amorphous In-Zn-O with In:Zn = 5:1, O atom (bonded to 4 In; 3.28 Å from the defect) at an O vacancy (charge +2; the missing O was bonded to 3 In and 1 Zn; nearest metals In at 2.2 Å, In at 2.3 Å, Zn at 2.7 Å, In at 2.7 Å and In at 3.4 Å) by HSE06 on r2SCAN geometries (remark: such values missed their lab check; a learned potential made the glass) => nuclear quadrupole coupling constant C_Q of ¹⁷O -2.41 MHz
non-crystalline In–Ga–Zn oxide with [In]:[Ga]:[Zn] = 5:1:6, O atom (bonded to 3 In; 3.25 Å from the defect) at an O vacancy holding one H (charge -1; as H on metal; the missing O was bonded to 2 In and 1 Ga; nearest metals Ga at 1.6 Å, In at 1.7 Å, In at 2.4 Å, Zn at 3.3 Å and Zn at 3.7 Å) by HSE06 on r2SCAN geometries (remark: such values missed their lab check; a learned potential made the glass; it may ionize in a larger cell; metals trap two of the electrons, and in HSE06 such forms are almost never as stable as charge +1) => nuclear quadrupole coupling constant C_Q of ¹⁷O 4.65 MHz
amorphous Ga₂O₃ (a-Ga₂O₃), O atom (bonded to 3 Ga at 1.77 to 1.95 Å), defect-free, quenched sample 8 by r2SCAN with semicore states (remark: such values missed their lab check; a learned potential made the glass) => nuclear quadrupole coupling constant C_Q of ¹⁷O 5.47 MHz
non-crystalline In–Ga–Zn oxide with [In]:[Ga]:[Zn] = 2:3:1, O atom (bonded to 2 In and 1 Ga; 3.26 Å from the defect) at an O vacancy holding one H (charge +1; as H on metal; the missing O was bonded to 3 In and 1 Ga; nearest metals In at 2.3 Å, In at 2.4 Å, Ga at 2.4 Å, In at 2.5 Å and Ga at 2.8 Å) by LAK on r2SCAN geometries (remark: such values missed their lab check; a learned potential made the glass) => nuclear quadrupole coupling constant C_Q of ¹⁷O 4.75 MHz
amorphous In-Ga oxide (In:Ga = 1:2), O atom (bonded to 3 Ga; 2.87 Å from the defect) at an O vacancy holding one H (charge -1; as H on metal; the missing O was bonded to 3 Ga; nearest metals Ga at 2.0 Å, Ga at 2.0 Å, Ga at 2.6 Å, In at 3.2 Å and Ga at 3.3 Å) by HSE06 on r2SCAN geometries (remark: such values missed their lab check; a learned potential made the glass; metals trap two of the electrons, and in HSE06 such forms are almost never as stable as charge +1) => nuclear quadrupole coupling constant C_Q of ¹⁷O 6.05 MHz
amorphous Ga-Zn-O with Ga:Zn = 1:2, O atom (bonded to 1 Ga and 2 Zn at 1.83 to 1.96 Å) (the higher in coupling of 2 such), defect-free, quenched sample 7 by r2SCAN with semicore states (remark: such values missed their lab check; a learned potential made the glass) => nuclear quadrupole coupling constant C_Q of ¹⁷O 4.77 MHz
non-crystalline In–Ga–Zn oxide with [In]:[Ga]:[Zn] = 3:1:1, O atom (bonded to 3 In; to 3 In and 1 Ga without the defect; 2.58 Å from the defect) at an O vacancy (charge +2; the missing O was bonded to 4 In; nearest metals In at 2.2 Å, In at 2.6 Å, In at 2.7 Å, In at 3.1 Å and In at 3.6 Å) by r2SCAN (remark: such values missed their lab check; a learned potential made the glass) => nuclear quadrupole coupling constant C_Q of ¹⁷O 5.32 MHz, η (EFG) 0.27
non-crystalline In–Ga–Zn oxide with [In]:[Ga]:[Zn] = 1:3:2, O atom (bonded to 2 Ga; 3.26 Å from the defect) at an O vacancy (charge +2; the missing O was bonded to 2 In and 1 Ga; nearest metals In at 2.2 Å, Ga at 2.8 Å, In at 3.0 Å, Zn at 3.2 Å and Ga at 3.3 Å) by r2SCAN (remark: such values missed their lab check; a learned potential made the glass) => nuclear quadrupole coupling constant C_Q of ¹⁷O -5.19 MHz, η (EFG) 0.79
amorphous Ga-Zn-O with Ga:Zn = 1:1, O atom (bonded to 3 Ga; 2.76 Å from the defect) at interstitial H (charge +1; as a hydroxyl; nearest metals Zn at 2.4 Å, Ga at 2.4 Å, Zn at 2.4 Å, Ga at 2.6 Å and Zn at 3.0 Å) by r2SCAN (remark: such values missed their lab check; a learned potential made the glass) => nuclear quadrupole coupling constant C_Q of ¹⁷O 6.11 MHz, η (EFG) 0.33
amorphous In-Ga-O with In:Ga = 2:1, O atom (bonded to 3 In and 1 Ga at 1.99 to 2.21 Å), defect-free, quenched sample 4 by LAK on r2SCAN geometries (remark: such values missed their lab check; a learned potential made the glass) => nuclear quadrupole coupling constant C_Q of ¹⁷O 1.54 MHz
amorphous In-Zn-O with In:Zn = 1:5, O atom (bonded to 2 In and 2 Zn; 3.24 Å from the defect) at an O vacancy with one H 2.6 Å away (charge +1; as H on metal; the missing O was bonded to 1 In and 3 Zn; the metals nearest to the vacant site are Zn at 2.4 Å, Zn at 2.6 Å, Zn at 2.7 Å, In at 2.9 Å and Zn at 3.1 Å) by HSE06 on r2SCAN geometries (remark: such values missed their lab check; a learned potential made the glass; includes a lasting rearrangement of the glass) => nuclear quadrupole coupling constant C_Q of ¹⁷O 3.44 MHz
amorphous In-Ga oxide (In:Ga = 3:1), O atom (bonded to 3 In and 1 Ga; 3.91 Å from the defect) at interstitial H (charge -1; as H on metal; nearest metals In at 1.9 Å, In at 1.9 Å, In at 2.4 Å, In at 3.1 Å and In at 3.2 Å) by HSE06 on r2SCAN geometries (remark: such values missed their lab check; a learned potential made the glass; usually not the lowest form at this charge) => nuclear quadrupole coupling constant C_Q of ¹⁷O 1.99 MHz
non-crystalline In–Ga–Zn oxide with [In]:[Ga]:[Zn] = 1:3:6, O atom (bonded to 4 Zn at 2.02 to 2.06 Å), defect-free, quenched sample 8 by r2SCAN with semicore states (remark: such values missed their lab check; a learned potential made the glass) => nuclear quadrupole coupling constant C_Q of ¹⁷O -1.47 MHz
amorphous In-Ga-O with In:Ga = 1:5, O atom (neighbours Ga at 1.88 Å (which has 5 O), Ga at 1.89 Å (5 O), Ga at 1.98 Å (4 O); 2.93 Å from the defect) at an O vacancy (charge 0; the missing O was bonded to 3 Ga; nearest metals Ga at 1.4 Å, Ga at 1.7 Å, Ga at 2.8 Å, Ga at 3.1 Å and Ga at 3.3 Å) by LAK on r2SCAN geometries (remark: such values missed their lab check; a learned potential made the glass; includes a lasting rearrangement of the glass) => nuclear quadrupole coupling constant C_Q of ¹⁷O 3.81 MHz, η (EFG) 0.39
non-crystalline In–Ga–Zn oxide with [In]:[Ga]:[Zn] = 1:4:1, O atom (bonded to 2 Ga and 1 Zn; 3.56 Å from the defect) at interstitial H (charge -1; as a hydroxyl; nearest metals Ga at 2.4 Å, Ga at 2.5 Å, Ga at 2.6 Å, Ga at 3.0 Å and In at 3.1 Å) by HSE06 on r2SCAN geometries (remark: such values missed their lab check; a learned potential made the glass; metals trap two of the electrons, and in HSE06 such forms are almost never as stable as charge +1) => nuclear quadrupole coupling constant C_Q of ¹⁷O 4.79 MHz
non-crystalline In–Ga–Zn oxide with [In]:[Ga]:[Zn] = 4:2:3, O atom (bonded to 3 In and 1 Zn; 2.85 Å from the defect) at an O vacancy holding one H (charge -1; as H on metal; the missing O was bonded to 1 In, 1 Ga and 1 Zn; nearest metals Ga at 1.8 Å, Zn at 2.5 Å, In at 2.6 Å, Zn at 3.0 Å and In at 3.5 Å) by r2SCAN (remark: such values missed their lab check; a learned potential made the glass; it may ionize in a larger cell; metals trap two of the electrons, and in HSE06 such forms are almost never as stable as charge +1) => nuclear quadrupole coupling constant C_Q of ¹⁷O -2.01 MHz, η (EFG) 0.50
non-crystalline In–Ga–Zn oxide with [In]:[Ga]:[Zn] = 3:2:1, O atom (bonded to 2 In and 1 Ga; 3.64 Å from the defect) at interstitial H (charge -1; as H on metal; nearest metals Zn at 1.6 Å, In at 1.9 Å, In at 2.8 Å, Ga at 3.1 Å and In at 3.4 Å) by LAK on r2SCAN geometries (remark: such values missed their lab check; a learned potential made the glass; usually not the lowest form at this charge; includes a lasting rearrangement of the glass) => nuclear quadrupole coupling constant C_Q of ¹⁷O 4.55 MHz
amorphous In-Ga-Zn oxide (In:Ga:Zn = 1:2:1), O atom (bonded to 1 In, 1 Ga and 1 Zn at 1.81 to 2.06 Å), defect-free, quenched sample 5 by r2SCAN with semicore states (remark: such values missed their lab check; a learned potential made the glass) => nuclear quadrupole coupling constant C_Q of ¹⁷O 5.27 MHz
amorphous In-Zn oxide (In:Zn = 1:2), O atom (bonded to 2 In and 2 Zn; to 2 In and 1 Zn without the defect; 3.90 Å from the defect) at interstitial H (charge -1; as H on metal; nearest metals Zn at 1.6 Å, In at 1.8 Å, Zn at 2.3 Å, Zn at 3.3 Å and In at 3.4 Å) by r2SCAN (remark: such values missed their lab check; a learned potential made the glass; usually not the lowest form at this charge) => nuclear quadrupole coupling constant C_Q of ¹⁷O 3.08 MHz, η (EFG) 0.73
non-crystalline In–Ga–Zn oxide with [In]:[Ga]:[Zn] = 2:1:3, O atom (bonded to 2 In and 2 Zn; 3.68 Å from the defect) at interstitial H (charge +1; as a hydroxyl; nearest metals In at 2.6 Å, Ga at 2.6 Å, In at 2.7 Å, In at 3.1 Å and In at 3.2 Å) by r2SCAN (remark: such values missed their lab check; a learned potential made the glass; includes a lasting rearrangement of the glass) => nuclear quadrupole coupling constant C_Q of ¹⁷O 1.77 MHz, η (EFG) 0.80
amorphous Ga-Zn-O with Ga:Zn = 2:1, O atom (bonded to 3 Ga at 1.84 to 1.94 Å), defect-free, quenched sample 8 by LAK on r2SCAN geometries (remark: such values missed their lab check; a learned potential made the glass) => nuclear quadrupole coupling constant C_Q of ¹⁷O 4.89 MHz
amorphous In-Ga-Zn oxide (In:Ga:Zn = 1:1:4), O atom (bonded to 2 Ga and 1 Zn; 2.95 Å from the defect) at an O vacancy (charge 0; the missing O was bonded to 1 In, 1 Ga and 2 Zn; nearest metals Ga at 1.6 Å, Zn at 1.7 Å, In at 2.1 Å, Zn at 2.6 Å and Ga at 3.3 Å) by LAK on r2SCAN geometries (remark: such values missed their lab check; a learned potential made the glass) => nuclear quadrupole coupling constant C_Q of ¹⁷O 3.34 MHz
amorphous In-Zn-O with In:Zn = 1:1, O atom (bonded to 2 In and 2 Zn; 3.02 Å from the defect) at an O vacancy with one H 4.6 Å away (charge -1; as H on metal; the missing O was bonded to 3 In and 1 Zn; the metals nearest to the vacant site are In at 1.7 Å, In at 2.3 Å, In at 2.5 Å, In at 2.5 Å and Zn at 3.5 Å) by HSE06 on r2SCAN geometries (remark: such values missed their lab check; a learned potential made the glass; it may ionize in a larger cell; metals trap two of the electrons, and in HSE06 such forms are almost never as stable as charge +1) => nuclear quadrupole coupling constant C_Q of ¹⁷O 6.77 MHz
amorphous In-Ga-Zn oxide (In:Ga:Zn = 10:1:1), O atom (bonded to 4 In at 2.11 to 2.17 Å), defect-free, quenched sample 7 by LAK on r2SCAN geometries (remark: such values missed their lab check; a learned potential made the glass) => nuclear quadrupole coupling constant C_Q of ¹⁷O -1.19 MHz